compound & space group & method & remark & energy of mixing ΔE_mix (reference states: CsNaZnS2 and RbNaZnS2, both in space group C2/c) [meV per atom] \\
\hline
CsRbNa2Zn2S4 & C2 & LAK & doubtful: it includes the strain energy of another functional's geometry & 4.133 \\